Calculated properties

WMn3Co4P4 (space group Pm, monoclinic); SevenNet-0 (machine-learned potential) (remark: without LO-TO splitting); highest Γ-point phonon frequency: 376 cm-1